PBEsol predicts that Ti2N2O in Cmc2_1 has a shear modulus (Hill average) of 27.99 GPa, a Young's modulus (Hill average) of 77.05 GPa, a Poisson's ratio (Hill average) of 0.376, a longitudinal speed of sound in a polycrystal of 7.036 km/s, a transverse speed of sound in a polycrystal of 3.132 km/s and an elastic Debye temperature of 415.3 K.

SevenNet-l3i5+D3(BJ) (machine-learned potential) predicts that TiSiC2 in P6_3mc has a shear modulus (Hill average) of 53.88 GPa, a Young's modulus (Hill average) of 145.8 GPa, an elastic constant C11 of 271.3 GPa, an elastic constant C12 of 115.0 GPa, an elastic constant C13 of 113.6 GPa and an elastic constant C33 of 262.9 GPa.

GFN1-xTB (tight binding) gives c-boron nitride a shear modulus (Hill average) of 359.4 GPa, a Young's modulus (Hill average) of 824.7 GPa, an energy relative to the P-6m2 structure of -116.3 meV/atom, a Poisson's ratio (Hill average) of 0.147 and a Vickers hardness (empirical estimate) of 54.27 GPa. Experimentally, it has a shear modulus of 405 GPa (cubic, polycrystal, 298 K), a Young's modulus of 909 GPa (cubic (c-BN)), a Poisson's ratio of 0.15 (cubic) and a Knoop hardness of 4700 kgf/mm² (cubic).

MACE-MPA-0 (machine-learned potential) gives Fe4Ni in Fmmm a shear modulus (Hill average) of 73.69 GPa and a Young's modulus (Hill average) of 196.2 GPa.